First-principles data

compound, symmetry, theory, result
BaBi, P63/mmc, RPA@r²SCAN, E_form -1.01 eV/atom
GdPdBi, P42/mmc, PBEsol, magnetic moment per atom 2.39 μB/atom